## K2NiMo2O8 [Cmce]
r2SCAN+U results
O 2p PDOS per atom integrated over occupied states: 4.9
band center ε_2p − E_VBM of occupied O states: -2.19 eV

## NbCoAu [Cmcm]
r²SCAN results
Nb 4d PDOS per atom integrated over occupied states: 4.4
E_F-referenced center of mass of the occupied Nb 4d partial DOS: -2.55 eV
Co 3d PDOS per atom integrated over occupied states: 7.7
E_F-referenced center of mass of the occupied Co 3d partial DOS: -2.48 eV
Au 5d PDOS per atom integrated over occupied states: 9.6
E_F-referenced center of mass of the occupied Au 5d partial DOS: -4.88 eV

## Mn2Pt9Cu [P4/mmm]
r²SCAN results
Mn 3d PDOS per atom integrated over occupied states: 5.5
E_F-referenced center of mass of the occupied Mn 3d partial DOS: -2.93 eV
Pt 5d PDOS per atom integrated over occupied states: 9.0
E_F-referenced center of mass of the occupied Pt 5d partial DOS: -3.48 eV
Cu 3d PDOS per atom integrated over occupied states: 9.7
E_F-referenced center of mass of the occupied Cu 3d partial DOS: -2.29 eV

## Ca2Rh3PtGe4 [P-4m2]
r²SCAN results
Ge 4p PDOS per atom integrated over occupied states: 2.9
E_F-referenced center of mass of the occupied Ge 4p partial DOS: -3.73 eV

## Mg4Rh2GeSi [P-6m2]
r²SCAN results
Si 3p PDOS per atom integrated over occupied states: 3.5
E_F-referenced center of mass of the occupied Si 3p partial DOS: -3.27 eV

## Y3Fe3Bi [P63/m]
r²SCAN results
Bi 6p PDOS per atom integrated over occupied states: 3.8
E_F-referenced center of mass of the occupied Bi 6p partial DOS: -2.71 eV

## RbBr·H2O [Pmma]
r2SCAN+rVV10 results
Rb 4p PDOS per atom integrated over occupied states: 6.0
band center ε_4p − E_VBM of occupied Rb states: -8.59 eV
O 2p PDOS per atom integrated over occupied states: 5.1
band center ε_2p − E_VBM of occupied O states: -3.50 eV
H 1s PDOS per atom integrated over occupied states: 0.4
band center ε_1s − E_VBM of occupied H states: -6.36 eV

## CoSi4 [P3121]
r²SCAN results
Co 3d PDOS per atom integrated over occupied states: 8.0
E_F-referenced center of mass of the occupied Co 3d partial DOS: -2.86 eV
Si 3p PDOS per atom integrated over occupied states: 2.7
E_F-referenced center of mass of the occupied Si 3p partial DOS: -4.93 eV

## Sc3NbPt12 [P4/mmm]
r²SCAN results
Sc 3d PDOS per atom integrated over occupied states: 1.8
E_F-referenced center of mass of the occupied Sc 3d partial DOS: -3.20 eV
Nb 4d PDOS per atom integrated over occupied states: 4.0
E_F-referenced center of mass of the occupied Nb 4d partial DOS: -4.00 eV
Pt 5d PDOS per atom integrated over occupied states: 8.9
E_F-referenced center of mass of the occupied Pt 5d partial DOS: -3.56 eV

## CaLa5In3 [P-62m]
r²SCAN results
La 5d PDOS per atom integrated over occupied states: 2.2
E_F-referenced center of mass of the occupied La 5d partial DOS: -1.23 eV
La 4f PDOS per atom integrated over occupied states: 0.1
E_F-referenced center of mass of the occupied La 4f partial DOS: -0.77 eV
In 5s PDOS per atom integrated over occupied states: 1.2
E_F-referenced center of mass of the occupied In 5s partial DOS: -5.13 eV

## C8H10Br2Cl4N6O2Pd [P-1]
r2SCAN+rVV10 results
Pd 4d PDOS per atom integrated over occupied states: 8.8
band center ε_4d − E_VBM of occupied Pd states: -1.37 eV
C 2p PDOS per atom integrated over occupied states: 2.1
band center ε_2p − E_VBM of occupied C states: -6.15 eV
O 2p PDOS per atom integrated over occupied states: 4.6
band center ε_2p − E_VBM of occupied O states: -3.39 eV

## La3InB [Pm-3m]
r²SCAN results
La 5d PDOS per atom integrated over occupied states: 2.1
E_F-referenced center of mass of the occupied La 5d partial DOS: -1.25 eV
La 4f PDOS per atom integrated over occupied states: 0.1
E_F-referenced center of mass of the occupied La 4f partial DOS: -0.84 eV
In 5s PDOS per atom integrated over occupied states: 1.3
E_F-referenced center of mass of the occupied In 5s partial DOS: -4.64 eV

## Ni2RuRh [Cm]
r²SCAN results
Ni 3d PDOS per atom integrated over occupied states: 8.8
E_F-referenced center of mass of the occupied Ni 3d partial DOS: -1.98 eV
Ru 4d PDOS per atom integrated over occupied states: 7.2
E_F-referenced center of mass of the occupied Ru 4d partial DOS: -3.27 eV
Rh 4d PDOS per atom integrated over occupied states: 8.2
E_F-referenced center of mass of the occupied Rh 4d partial DOS: -3.39 eV

## Ti4NiInN2 [P-6m2]
r²SCAN results
In 5p PDOS per atom integrated over occupied states: 2.3
E_F-referenced center of mass of the occupied In 5p partial DOS: -3.33 eV
N 2p PDOS per atom integrated over occupied states: 4.1
E_F-referenced center of mass of the occupied N 2p partial DOS: -5.49 eV

## AgInGeO4 [I-4]
r²SCAN results
Ag 4d PDOS per atom integrated over occupied states: 9.9
band center ε_4d − E_VBM of occupied Ag states: -1.29 eV
In 5s PDOS per atom integrated over occupied states: 0.5
band center ε_5s − E_VBM of occupied In states: -5.77 eV
In 5p PDOS per atom integrated over occupied states: 0.7
band center ε_5p − E_VBM of occupied In states: -3.86 eV

## Ca5InSn4 [P4/mmm]
r²SCAN results
In 5s PDOS per atom integrated over occupied states: 1.5
E_F-referenced center of mass of the occupied In 5s partial DOS: -5.11 eV
In 5p PDOS per atom integrated over occupied states: 2.8
E_F-referenced center of mass of the occupied In 5p partial DOS: -1.47 eV
Sn 5s PDOS per atom integrated over occupied states: 1.7
E_F-referenced center of mass of the occupied Sn 5s partial DOS: -7.15 eV

## RbCdSb [P63/mmc]
r2SCAN+rVV10 results
Rb 4p PDOS per atom integrated over occupied states: 6.0
band center ε_4p − E_VBM of occupied Rb states: -11.76 eV
Cd 4d PDOS per atom integrated over occupied states: 10
band center ε_4d − E_VBM of occupied Cd states: -8.94 eV
Sb 5s PDOS per atom integrated over occupied states: 1.8
band center ε_5s − E_VBM of occupied Sb states: -8.73 eV

## TiVC [I-42d]
r²SCAN results
Ti 3d PDOS per atom integrated over occupied states: 2.9
E_F-referenced center of mass of the occupied Ti 3d partial DOS: -2.17 eV
V 3d PDOS per atom integrated over occupied states: 3.8
E_F-referenced center of mass of the occupied V 3d partial DOS: -2.11 eV
C 2p PDOS per atom integrated over occupied states: 3.4
E_F-referenced center of mass of the occupied C 2p partial DOS: -3.97 eV

## Rb2PbMgCl6 [Fm-3m]
r2SCAN+rVV10 results
Rb 4p PDOS per atom integrated over occupied states: 6.0
band center ε_4p − E_VBM of occupied Rb states: -9.44 eV
Pb 6s PDOS per atom integrated over occupied states: 2.0
band center ε_6s − E_VBM of occupied Pb states: -5.54 eV
Pb 6p PDOS per atom integrated over occupied states: 1.3
Cl 3p PDOS per atom integrated over occupied states: 5.7

## BaHgBe2F8 [C2/m]
r²SCAN results
Ba 5p PDOS per atom integrated over occupied states: 5.9
band center ε_5p − E_VBM of occupied Ba states: -9.18 eV
Hg 5d PDOS per atom integrated over occupied states: 9.9
band center ε_5d − E_VBM of occupied Hg states: -3.22 eV
F 2p PDOS per atom integrated over occupied states: 5.7
band center ε_2p − E_VBM of occupied F states: -2.20 eV

## IrPd2Al8 [C2/m]
r²SCAN results
Ir 5d PDOS per atom integrated over occupied states: 8.3
E_F-referenced center of mass of the occupied Ir 5d partial DOS: -3.80 eV
Pd 4d PDOS per atom integrated over occupied states: 9.3
E_F-referenced center of mass of the occupied Pd 4d partial DOS: -4.50 eV
Al 3p PDOS per atom integrated over occupied states: 2.1
E_F-referenced center of mass of the occupied Al 3p partial DOS: -4.35 eV

## Sr2Mn(BO3)2 [C2/m]
r2SCAN+U results
Mn 3d PDOS per atom integrated over occupied states: 5.2
band center ε_3d − E_VBM of occupied Mn states: -2.20 eV
B 2p PDOS per atom integrated over occupied states: 1.0
band center ε_2p − E_VBM of occupied B states: -5.39 eV
O 2p PDOS per atom integrated over occupied states: 5.1
band center ε_2p − E_VBM of occupied O states: -3.67 eV

## aluminium arsenate [I-4]
r²SCAN results
Al 3p PDOS per atom integrated over occupied states: 0.7
band center ε_3p − E_VBM of occupied Al states: -3.05 eV
As 4s PDOS per atom integrated over occupied states: 0.5
band center ε_4s − E_VBM of occupied As states: -8.21 eV
As 4p PDOS per atom integrated over occupied states: 1.2
band center ε_4p − E_VBM of occupied As states: -4.33 eV

## TiCuAuIn [F-43m]
r²SCAN results
Ti 3d PDOS per atom integrated over occupied states: 3.0
E_F-referenced center of mass of the occupied Ti 3d partial DOS: -2.09 eV
Cu 3d PDOS per atom integrated over occupied states: 9.7
E_F-referenced center of mass of the occupied Cu 3d partial DOS: -3.48 eV
Au 5d PDOS per atom integrated over occupied states: 9.5
E_F-referenced center of mass of the occupied Au 5d partial DOS: -5.84 eV

## CaCo2AsN [Cmcm]
r²SCAN results
Co 3d PDOS per atom integrated over occupied states: 7.7
E_F-referenced center of mass of the occupied Co 3d partial DOS: -2.72 eV
As 4s PDOS per atom integrated over occupied states: 1.6
E_F-referenced center of mass of the occupied As 4s partial DOS: -12.54 eV
As 4p PDOS per atom integrated over occupied states: 4.0
E_F-referenced center of mass of the occupied As 4p partial DOS: -4.75 eV

## Nb3V3Sn2 [Pmm2]
r²SCAN results
Sn 5p PDOS per atom integrated over occupied states: 3.0
E_F-referenced center of mass of the occupied Sn 5p partial DOS: -3.30 eV

## MgHfSn2 [R-3m]
r²SCAN results
Hf 5d PDOS per atom integrated over occupied states: 3.1
E_F-referenced center of mass of the occupied Hf 5d partial DOS: -2.01 eV
Sn 5s PDOS per atom integrated over occupied states: 1.5
E_F-referenced center of mass of the occupied Sn 5s partial DOS: -7.52 eV
Sn 5p PDOS per atom integrated over occupied states: 3.0
E_F-referenced center of mass of the occupied Sn 5p partial DOS: -3.33 eV

## Ba7GeN6 [Pbcn]
r²SCAN results
Ba 5p PDOS per atom integrated over occupied states: 5.9
band center ε_5p − E_VBM of occupied Ba states: -12.57 eV
Ge 4s PDOS per atom integrated over occupied states: 1.0
band center ε_4s − E_VBM of occupied Ge states: -9.69 eV
Ge 4p PDOS per atom integrated over occupied states: 1.5
band center ε_4p − E_VBM of occupied Ge states: -3.63 eV

## Sc2AlGe2 [P4/mbm]
r²SCAN results
Sc 3d PDOS per atom integrated over occupied states: 2.0
E_F-referenced center of mass of the occupied Sc 3d partial DOS: -2.30 eV
Al 3p PDOS per atom integrated over occupied states: 2.2
E_F-referenced center of mass of the occupied Al 3p partial DOS: -4.22 eV
Ge 4s PDOS per atom integrated over occupied states: 1.3
E_F-referenced center of mass of the occupied Ge 4s partial DOS: -9.63 eV

## Pt12In3Al [P4/mmm]
r²SCAN results
Pt 5d PDOS per atom integrated over occupied states: 9.0
E_F-referenced center of mass of the occupied Pt 5d partial DOS: -3.23 eV
In 5s PDOS per atom integrated over occupied states: 1.2
E_F-referenced center of mass of the occupied In 5s partial DOS: -6.34 eV
In 5p PDOS per atom integrated over occupied states: 2.0
E_F-referenced center of mass of the occupied In 5p partial DOS: -4.73 eV

## Ag2ZnGa5 [C2/m]
r²SCAN results
Ag 4d PDOS per atom integrated over occupied states: 9.7
E_F-referenced center of mass of the occupied Ag 4d partial DOS: -5.42 eV
Zn 3d PDOS per atom integrated over occupied states: 10
E_F-referenced center of mass of the occupied Zn 3d partial DOS: -7.75 eV
Ga 4s PDOS per atom integrated over occupied states: 1.3
E_F-referenced center of mass of the occupied Ga 4s partial DOS: -5.96 eV

## Dy2Al3Si2 [C2/m]
r²SCAN results
Dy 5d PDOS per atom integrated over occupied states: 2.5
E_F-referenced center of mass of the occupied Dy 5d partial DOS: -2.49 eV
Al 3p PDOS per atom integrated over occupied states: 2.0
E_F-referenced center of mass of the occupied Al 3p partial DOS: -3.67 eV
Si 3p PDOS per atom integrated over occupied states: 2.9
E_F-referenced center of mass of the occupied Si 3p partial DOS: -3.56 eV